Compound  Space group  Case  Theory  Result
rhombohedral K3Ag3As2  R-3m, rhombohedral  -  r²SCAN+rVV10  ρ 4.56 g/cm³; energy above the lowest-energy combination of other phases -31 meV atom⁻¹; atomization energy per atom 2.72 eV atom⁻¹
orthorhombic Sr(BrO3)2  Fdd2, orthorhombic  -  r²SCAN+rVV10  ΔEf -0.78 eV atom⁻¹
CsCl-type TlBr  Pm-3m  carriers: electrons  full matrix elements in PBEsol, on HSE06's bands  μn computed using full matrix elements 51 cm²/Vs
tetragonal LaCuAl3  I4mm, tetragonal  -  r²SCAN+rVV10  ΔEf -0.51 eV atom⁻¹
cubic CaIrAs  P213, cubic  -  r²SCAN+rVV10  net magnetic moment μ 0.00 μ_B/atom
orthorhombic SrBr2O4  Fddd, orthorhombic  -  r²SCAN  volume per atom 16.7 Å³ per atom
ThGeTe  I4/mmm  -  r²SCAN  theoretical band-gap energy 0.00 eV
monoclinic Li9B3Sb2  C2/m, monoclinic  -  r²SCAN  net magnetic moment μ 0.00 μ_B/atom
cubic Ti14OsSb  Pm-3m, cubic  -  r²SCAN  ρ 5.90 g/cm³; energy above the lowest-energy combination of other phases 5 meV atom⁻¹; atomization energy per atom 4.98 eV atom⁻¹; N(EF) 0.58 per eV per atom
YNb3S6  Cm  temperature: 300  Boltzmann equation in r²SCAN  mean κ_lat at T = 300 K obtained by solving the phonon Boltzmann equation with r2SCAN force constants 11.76 W/(m·K); fraction of the phonon thermal conductivity carried by interband tunneling at 300 K (r2SCAN BTE) 1 %
tetragonal AgZn2GaSe4  I-4, tetragonal  -  r²SCAN  net magnetic moment μ 0.00 μ_B/atom
monoclinic TaO(PO4)  C2/c, monoclinic  -  PBEsol  ρ 5.35 g/cm³